At the ωB97M-V/SMD//B3LYP-D4 with no outer waters level, aqueous [Pd(SO4)(H2O)3] (square planar, singlet, ligand bound by 1 sulfuryl O; ligand, in any protonation state: sulfate) shows a Wiberg bond order from Pd to the ligand's sulfuryl O of 0.44, a lowest Pd–O(H2O) WBI of 0.28 and a maximum palladium–water bond order (Wiberg) of 0.34.